Simulation summary

Within an optimally tuned hybrid (PBE-based, with a spin-orbit correction), La2OS2 (space group P21/c) is found to have a computed excess of the least direct gap over the band gap, by the optimally tuned hybrid of 0.10 eV.